Simulation summary

Lu3Ru (Pnma, orthorhombic); r²SCAN; net magnetization 0.00 μB per atom
CaO6PbTi2 (R3, rhombohedral); HSE; calculated minimum vertical gap between the valence and conduction bands 3.67 eV
Ag2Al2Te3S (C2); HSE; calculated minimum vertical gap between the valence and conduction bands 2.13 eV; calculated fundamental gap including spin–orbit effects 2.00 eV
ErSiTi (P4/nmm, tetragonal); r²SCAN; E_f -0.75 eV per atom
K2O5Ti2 (C2/m, monoclinic); r²SCAN; ρ 3.01 g/cm^3; energy above the convex hull of competing phases 0 meV per atom; cohesive energy E_c 5.72 eV per atom
Ca3Ni8Y (R3m, rhombohedral), (0001) surface; r²SCAN; surface energy per unit area 1.15 J m⁻²
GeLaSc (I4/mmm, tetragonal); GGA-PBEsol; G-modulus 23.7 GPa; elastic modulus (E) 63 GPa
Sc2Cr2TiO8 (C2/m); r²SCAN; ρ 4.36 g/cm^3; cohesive energy E_c 6.43 eV per atom
ternary skutterudite Ge3Ir2S3 (R-3, rhombohedral); GLLB-SC; electronic band gap (DFT, GLLB-SC) 1.53 eV
Fe3NiSi (R-3m, rhombohedral); r²SCAN; ρ 7.53 g/cm^3; energy above the convex hull of competing phases 22 meV per atom; cohesive energy E_c 4.90 eV per atom; total DOS at the Fermi energy 0.54 per eV per atom
Ge2Zr (Cmcm, orthorhombic), (130) surface; r²SCAN; work function φ 4.16 eV
S4SiSr2 (P21/m, monoclinic); diffusion Monte Carlo on cohesion (with LDA's fixed nodes); diffusion Monte Carlo cohesive energy 4.66 eV per atom
Re2C (P63/mmc), (20-21) surface; r²SCAN; surface energy per unit area 3.86 J m⁻²
MnCoP2 (Pmc21); r²SCAN; net magnetization 0.00 μB per atom
MoP2O7 (C2); r²SCAN+U; bulk modulus K 128 GPa
HgPSb (C2, monoclinic); r²SCAN+rVV10; net magnetization 0.00 μB per atom
FeGe3V12 (Pmmm, orthorhombic); r²SCAN; net magnetization 0.04 μB per atom
Fe6Ga2B (P-62m); r²SCAN; ρ 7.73 g/cm^3; energy above the convex hull of competing phases 21 meV per atom; cohesive energy E_c 4.57 eV per atom; total DOS at the Fermi energy 0.64 per eV per atom
O4PaY (I41/amd, tetragonal), (111) surface; r²SCAN; surface energy per unit area 1.13 J m⁻²
ilmenite-type CuVO3 (R-3); r²SCAN; ρ 5.47 g/cm^3; energy above the convex hull of competing phases -4 meV per atom; cohesive energy E_c 5.33 eV per atom
CuNa2O2 (Cmc21, orthorhombic); r²SCAN; E_f -1.25 eV per atom
LiSi3P3 (Pmc21), (010) surface; r²SCAN; surface energy per unit area 0.26 J m⁻²
Cr6Ni16Si7 (Fm-3m, cubic); r²SCAN; G-modulus 100 GPa; elastic modulus (E) 255 GPa
HgZn3Se4 (I-42m); HSE; net magnetization 0.00 μB per atom